When non-polar orthorhombic (Pbcn) HfO2 with Al on 3.12% of the cation sites and F on 1.56% of the anion sites (stress-free, one quasi-random Hf31AlO63F cell) is calculated with r2SCAN+rVV10, the volume per cation is 36.16 Å^3. We ran r2SCAN+rVV10 on the reaction HfCl4 → HfCl3* + Cl* at a full inhibitor layer of butanethiol (bound by BuSH → C4H9S* + ½ H2; 6.1 per nm²), less one molecule per cell, on bare Co(0001) (1.47 nm² cell) (remark: not checked against measurements; from a constrained structure, not a true saddle; the top may be a constrained point on the way into the layer) and found that its transition-state energy relative to the separated reactants is 0.41 eV and its shift of the transition-state energy by the inhibitor, inhibited less uninhibited surface, each at its best site is 2.48 eV. We ran RPBE//rev-vdW-DF2 on the reaction CuI* + H* → Cu* + HI* on Al-terminated θ-CuAl2(001) (remark: this method puts whole depositions too far uphill; the surface itself rearranges) and found that its ΔE$_r$ (each adsorbed species calculated separately) is 1.73 eV. We ran r2SCAN-D4//ωB97X-D3(BJ) on gaseous RuF2Cl2⁺ (doublet, cation of: dichlorodifluororuthenium) and found that its electronic energy of the S = 3/2 state relative to the S = 1/2 state is 0.00 eV. We ran B3LYP-D4/C-PCM on the intermediate in the aqueous cleavage of the Si-N bond of Si(NH2)3-N(CH3)2 (a cluster model of SiCN) by HF with H3O⁺ (3 further explicit waters, etchant at 1 mol/L, its parts already together, associative path; at this point: adduct) and found that its Si(central)–N(leaving) bond length is 2.002 Å, its Si–F bond distance (new bond) is 1.643 Å and its new bond–leaving group bond angle is 88 degrees. When thermal ALD of Rh on Rh(111) from [RhCl(PF3)2]2, then HCOOH (doses: 10 Pa for 2 s then 100 Pa for 10 s, with 5 s purges) is calculated with a mean-field microkinetic model on optB88-vdW//rev-vdW-DF2 (worse than guessing on published processes) (remark: this model missed its lab check; no growth of Rh; that may be false, as this functional puts deposition too far uphill; not yet steady), the net Rh loading per cycle at T = 100 °C is 0.042 atoms/nm². We ran r2SCAN+rVV10 on acetone adsorbed on Mo(110), with half a layer of O in threefold hollows (2×1) (coverage 0.89 per nm², intact) and found that its deformation energy of the surface is 0.11 eV, its distortion energy of the adsorbate, E$_{dist}$,ads is 0.14 eV, its interaction energy between the deformed adsorbate and the deformed surface is -1.58 eV and its non-local van der Waals contribution to the adsorption energy is -0.38 eV. When the etch step (*Ge)SiI3 + I2(g) → *GeI + SiI4(g) (I2 breaking the last Si-Ge back bond) on H-terminated Ge(111) (one H per surface Ge atom) (1.25 nm² cell) is calculated with transition-state theory on HSE06-D3(BJ)//r2SCAN+rVV10 with a ωB97M-V cluster correction (remark: r2SCAN+rVV10 missed its lab check on barriers; a lower path may exist), the base-10 logarithm of the reaction rate in s⁻¹ per unoccupied site, starting from the gaseous reactant at 1 Torr and 25 °C is -25.5, the base-10 logarithm of the reaction rate in s⁻¹ per unoccupied site, starting from the gaseous reactant at 1 Torr and 250 °C is -13.7, the base-10 logarithm of the reaction rate in s⁻¹ per unoccupied site, starting from the gaseous reactant at 1 Torr and 600 °C is -7.3, the log10 of the forward rate constant (s⁻¹) at 25 °C, starting from the adsorbed reactant is -23.8, the log10 of the forward rate constant (s⁻¹) at 250 °C, starting from the adsorbed reactant is -8.2 and the log10 of the forward rate constant (s⁻¹) at 600 °C, starting from the adsorbed reactant is 0.1. We ran harmonic transition-state theory on RPBE//rev-vdW-DF2 on Cl loss from SiCl$_2$N(C(CH$_3$)(NCH(CH$_3$)$_2$))(CH(CH$_3$)$_2$)* to give SiClN(C(CH$_3$)(NCH(CH$_3$)$_2$))(CH(CH$_3$)$_2$)* + Cl* on NiSi(111) (Ni/Si-terminated) (remark: the surface itself rearranges; the barrier may be too low, as DFT didn't follow the whole path) and found that its base-10 logarithm of the per-site reverse rate constant in s⁻¹ at 300 °C and unit coverages is 2.9. When the reaction AsH3(g) → AsH2* + H* (dissociative adsorption) at the two atoms of one dimer (bare Si and bare Si) on otherwise Br-covered Si(001)-2×1 (2.36 nm² cell) is calculated with HSE06-D3(BJ)//r2SCAN+rVV10 (remark: r2SCAN+rVV10 missed its lab check on barriers), the activation energy from the adsorbed state is 0.57 eV, the transition-state energy relative to the separated reactants is -0.82 eV and the activation energy for the back reaction is 1.92 eV. We ran B2GP-PLYP-D3(BJ)//ωB97X-D3(BJ) on the gas-phase dipolar dissociation e⁻ + ZrBr → Zr⁺ + Br⁻ + e⁻ (remark: not checked against measurements; a ground state's spin is unsure; an atom's spin-orbit lowering may be too small) and found that its thermochemical threshold at 0 K is 7.31 eV. When Zr(NMe2)4 adsorbed on α-quartz SiO2(0001) with 9.7 geminal silanols per nm² (coverage 0.70 per nm², intact) is calculated with rev-vdW-DF2//r2SCAN+rVV10 (remark: the same calculation in r2SCAN+rVV10 missed its lab check; at best metastable, as a reacted form is lower in r2SCAN+rVV10), the ΔE$_{ads}$ (negative means binding) is -0.60 eV. When magnesium- and tantalum-codoped wurtzite AlN, with 16.7% and 8.33% of cation sites occupied, respectively ((0001) film at -2% biaxial strain, one quasi-random Al36Mg8Ta4N48 cell) is calculated with r2SCAN+rVV10 (remark: not checked against measurements), the static dielectric constant in the c-plane, strain-clamped is 8.23 and the ε$_{33}$^S (static) is 9.78. When the reaction [C2H2N3]* + Mo(CO)6 → [C2H2N3]Mo(CO)5* + CO at a full inhibitor layer of 1,2,4-triazole (bound by triazole + OH* → C2H2N3* + H2O; 2.7 per nm²) on amorphous Al2O3 with 7.2 OH per nm² (1.11 nm² cell) is calculated with r2SCAN+rVV10 (remark: an unconfirmed saddle; one patch of a glass that a learned potential made; the slab has a lower form), the transition-state Bader charge of the reacting N atom is -1.21 e, the transition-state Bader charge of the reacting Mo atom is 1.45 e and the transition-state Bader charge of the reacting C atom is 1.12 e. We ran r²SCAN on S on O's site in bixbyite In2O3 (Ia-3) (charge 0) and found that its q$_{Bader}$(In) averaged over 3 atoms 2.4 Å from the defect center is 1.85 e, its Bader atomic charge at a single In site (distance to defect centre: 2.5 Å) is 1.85 e, its q$_{Bader}$(O) averaged over 2 atoms 2.9 Å from the defect center is -1.29 e, its q$_{Bader}$(O) averaged over 2 atoms 3.0 Å from the defect center is -1.29 e, its Bader atomic charge at a single O site (distance to defect centre: 3.1 Å) is -1.28 e and its Bader atomic charge at a single O site (distance to defect centre: 3.2 Å) is -1.28 e. We ran r2SCAN+rVV10 on a reconstructed, initially bare β-Ga$_2$O$_3$(010) surface with 7.3 HBr/nm² adsorbed (1.37 nm² cell) (remark: a rebuilt layer, which a real surface needn't reach; from a provisional projection) and found that its ICOHP(Br-Ga), mean for added Br bonded to 1 Ga is -6.02 eV and its average covalent bond order ICOBI between Br and Ga for newly added Br bonded to 1 Ga is 0.84. When loss of OH⁺ from gaseous B(OH)$_2$⁺ to leave neutral B(OH) is calculated with ωB97M-V//ωB97X-D3(BJ) (remark: not checked against measurements), the dissociation energy (T = 0 K) is 10.41 eV. We ran r2SCAN+rVV10//rev-vdW-DF2 on the reaction 4 RuSi(s) + [RuCl2(CO)3]2(g) → 3 SiO2(s) + 6 Ru(s) + 6 C(s) + SiCl4(g) (remark: this method missed its lab check, putting depositions too far uphill) and found that its reaction energy from total electronic energies is -14.93 eV, its ΔG at 200 °C with each gas at 1 bar is -13.54 eV, its ΔG at 300 °C with each gas at 1 bar is -13.28 eV and its ΔG at 400 °C with each gas at 1 bar is -12.99 eV. We ran HSE on V_O + 2 H near the amorphous SiO$_2$/amorphous InGaZnO$_4$ interface, model 2 (1.3 Å into the amorphous InGaZnO4 from interface 2) (remark: one site in one model; a lower structure may be missing; the passivant doesn't stay bonded at the defect; an unsure charge correction; not checked against measurements) and found that its BE (positive if bound) vs. 2 separate interstitial H 5.0 Å into a-InGaZnO$_4$, E$_F$ set at the a-InGaZnO$_4$ VBM is 0.03 eV and its dissociation energy into 2 separate interstitial H atoms 5.0 Å into amorphous InGaZnO$_4$ (positive if bound), Fermi level at midgap in amorphous InGaZnO$_4$ is 0.03 eV. We ran r²SCAN on an O atom (neighbours Zn at 2.05 Å (which has 4 O), In at 2.10 Å (5 O), In at 2.30 Å (6 O), In at 2.35 Å (6 O); 3.59 Å from the defect) at interstitial H (charge -1; as H on metal; nearest metals Zn at 1.6 Å, Zn at 1.7 Å, In at 3.0 Å, Zn at 3.3 Å and In at 3.4 Å) in amorphous In-Zn-O with In:Zn = 2:1 (remark: such values missed their lab check; a learned potential made the glass; usually not the lowest form at this charge) and found that its ¹⁷O QCC (C_Q) is -4.40 MHz and its asymmetry η$_Q$ of the quadrupole coupling tensor is 0.48. When Ru$_2$MgSc$_3$ (P4/mmm, No. 123) (r2SCAN structure) is calculated with LAK, the specific Sharvin conductance, (001) plane is 0.517 ×10¹⁵ S/m², the specific Sharvin conductance, (100) plane is 0.522 ×10¹⁵ S/m², the specific Sharvin conductance, (110) plane is 0.591 ×10¹⁵ S/m², the specific Sharvin conductance, (101) plane is 0.561 ×10¹⁵ S/m² and the specific Sharvin conductance, (111) plane is 0.602 ×10¹⁵ S/m². We ran rev-vdW-DF2 on CH$_3$Cl on the Si-terminated (111) surface of CoSi$_2$ (remark: this method missed its lab check) and found that its binding energy to the surface (negative if bound) is -0.29 eV and its formation energy (gas-phase references: CH$_4$, HCl, H$_2$) is 0.56 eV. We ran r²SCAN on a Si dangling bond (backed by two O and one Si) near the interface of SiO2 on Si(110) (1.4 Å into the amorphous SiO2 from interface 1, total charge 0, reaction: Si-H + HF → Si-F + H2) (remark: one path at one site in one model; not checked against measurements) and found that its E$_a$,fwd is 1.45 eV. When the reaction NiCp(NO)* → Ni(Cp)* + NO* on Si-terminated NiSi2(111) is calculated with optB88-vdW//rev-vdW-DF2 (remark: this method puts whole depositions too far uphill; the surface itself rearranges), the ΔE$_r$ (each adsorbed species calculated separately) is -0.45 eV. We ran B2GP-PLYP-D3(BJ)//ωB97X-D3(BJ) on CoO⁺ formation from gas-phase CoOI (e⁻ + CoOI → CoO⁺ + I + 2e⁻) (remark: not checked against measurements) and found that its thermochemical threshold at 0 K is 11.60 eV. When a Ga atom (bonded to 5 O at 1.86 to 2.17 Å) in amorphous InGaZnO4 (defect-free, quenched sample 8) is calculated with r2SCAN with semicore states (remark: such values missed their lab check; a learned potential made the glass), the C_Q (e²qQ/h) of ⁷¹Ga is -23.4 MHz. When a Te$_\text{C}$ center in 4H-SiC (4H polytype, quasi-cubic (k) C site, neutral, averaged over directions) is calculated with r2SCAN + T-matrix and Boltzmann transport (remark: this method missed its lab check), the lattice thermal conductivity κ$_L$ (300 K, 1e17 defects/cm³) is 422 W/m-K, the lattice thermal conductivity at 300 K for a defect concentration of 1 × 10¹⁸ cm⁻³ is 386 W/m-K, the lattice heat conductivity for 1 × 10¹⁹ defects per cubic centimeter at 300 K is 290 W/m-K and the phonon thermal conductivity at 300 K and a defect density of 1 × 10²⁰ cm⁻³ is 136 W/m-K. When EtCOOH adsorbed on bare NiAl(110) (coverage 1.08 per nm², intact) is calculated with r2SCAN+rVV10 (remark: this method missed its lab check), the ΔE$_{ads}$ (negative means binding) is -1.01 eV. We ran a collision-limit estimate on r2SCAN-D4//PBE0-D3(BJ) on the gas-phase reaction [PbMe2]2 → 2 PbMe2 (remark: not checked against measurements) and found that its common logarithm of an upper bound on the high-pressure-limit rate constant in s⁻¹ at 200 °C is 10.5, its common logarithm of an upper bound on the high-pressure-limit rate constant in s⁻¹ at 300 °C is 11.8 and its common logarithm of an upper bound on the high-pressure-limit rate constant in s⁻¹ at 400 °C is 12.7. We ran rev-vdW-DF2 on the reaction 3 Mo(C6H6)2(g) + SiH3CH3(g) → Mo3Si(s) + 37/6 C6H6(g) + 5/2 H2(g) (remark: this method missed its lab check, putting depositions too far uphill) and found that its reaction energy from total electronic energies is -5.12 eV, its ΔG at 200 °C with each gas at 1 bar is -8.39 eV, its ΔG at 300 °C with each gas at 1 bar is -9.03 eV and its ΔG at 400 °C with each gas at 1 bar is -9.67 eV. When an O atom (bonded to 3 Zn; 2.53 Å from the defect) at interstitial H (charge -1; as H on metal; nearest metals Zn at 1.6 Å, Zn at 1.7 Å, Zn at 3.2 Å, Zn at 3.2 Å and Zn at 3.2 Å) in amorphous Ga-Zn-O with Ga:Zn = 1:5 is calculated with HSE06 on r2SCAN geometries (remark: such values missed their lab check; a learned potential made the glass; usually not the lowest form at this charge), the ¹⁷O QCC (C_Q) is 4.25 MHz. When a C atom (bonded to 3 H and Al, and to Hf of the surface) of intact adsorbed AlMe2(OiPr) on hydroxylated m-HfO$_2$(-111) slab with 2.3 singly coordinated and 2.3 bridge-bonded OH groups per nm² of surface (coverage 0.76 per nm²) is calculated with HSE06 ΔSCF on r2SCAN+rVV10 geometries (remark: its lab check passed, but had no case like this), the E$_B$(C 1s) (adsorbate-free surface E$_{vac}$ = 0, calibrated to one experimental line) is 288.16 eV.